When tetragonal Cu1 Hg1 Na1 S4 Si1 (space group I-4, #82) is calculated with DFT (LDA), the min. optical phonon freq. at Γ (imag. as negative) is 36.78 cm^-1.
We ran DFT-HSE06 on CaH2S2 (space group P-3m1) and found that its calculated lowest direct bandgap is 5.015 eV.
We ran DFT (LDA) on anatase HfO2 (remark: doubtful: it includes the strain energy of another functional's geometry) and found that its energy relative to the fluorite phase is 16.02 meV atom⁻¹.
When orthorhombic Al1 As3 Ga4 P2 (space group Imm2, #44) is calculated with evGW0@r2SCAN, the calculated E_gap is 2.02 eV.
We ran DFT-r2SCAN on orthorhombic Ge5 Hf4 V2 (space group Ibam, #72) and found that its mean atomic volume is 16.8 Å^3/atom.
When full-Heusler Co2FeAl ((110)-plane biaxial strain: +2.4%, cell clamped out of plane) is calculated with DFT-PBEsol, the orbital magnetic moment of the most magnetic element is 0.052 μB, the E(ε) − E(0) is 18.32 meV atom⁻¹ and the mean biaxial stress (tension positive) is 10.60 GPa.
When tetragonal Mo8 Ru1 (space group I4/mmm, #139) is calculated with DFT-PBEsol, the formation energy from the elements is 0.07 eV/atom.
When cubic Ag2 Gd1 In1 (space group Pm-3m, #221) is calculated with DFT-r2SCAN (remark: doubtful: it includes the strain energy of another functional's geometry), the formation energy from the elements is -0.20 eV/atom.
When Co2CuPtTi2Si6 (space group Pm) (on the lattice of Co2CuPtNi2Si6) is calculated with DFT-r2SCAN, the electronic density of states near the Fermi level (within about 0.4 eV) is 0.390 states/eV per atom.
We ran PET-OMat-S (machine-learned potential) on rhombohedral Sc8 Se3 Si4 Te1 (space group R-3m, #166) and found that its formation energy from the elements is -1.10 eV/atom.
We ran DFT-PBEsol on PuRhAl (space group P-62m) (remark: not the ground state) and found that its mean atomic volume is 18.3 Å^3/atom.
When AuHg2GaSe3S (space group Cm) is calculated with DFT-r2SCAN, the mean atomic volume is 26.0 Å^3/atom.